| Crystal | Space group | System | Method | Remark | Only thermodynamically stable charge state [e] |
|---|---|---|---|---|---|
| 2H-MoSe₂ | - | W dopant on a Mo site (WMo) | HSE06 | a further charge may be stable | 0.00 |
| In3AlAs4 | P-43m | Sb on As's site, an ordered alloy | r2SCAN+rVV10 with HSE06 band edges | - | 0.00 |